Within GFN1-xTB (tight binding), Ga4SiO4 (space group I-4, no. 82) is found to have a lowest optical phonon at the zone centre (negative if imaginary) of 76.94 cm⁻¹.